Crystal; Symmetry; Case; Method; Result
PrH3; Pnnm; -; HSE06; "HSE06 bulk modulus 79 GPa; modulus of rigidity from HSE06 44 GPa; modulus of elasticity (HSE06) 112 GPa"
TaTlO3; P4mm; -; r2SCAN; net magnetic moment μ 0.00 Bohr magnetons per atom
AlInAg2Te4; I-4; light: sun, lifetime: 1, gap: HSE06, bands: semilocal; AMSET (on r2SCAN's bands); "electron mobility μn in the solar cell 785.2 cm² V⁻¹ s⁻¹; μh in the photovoltaic cell 76.0 cm² V⁻¹ s⁻¹"
GaCO3F; P21/c; -; r2SCAN+rVV10; net magnetic moment μ 0.00 Bohr magnetons per atom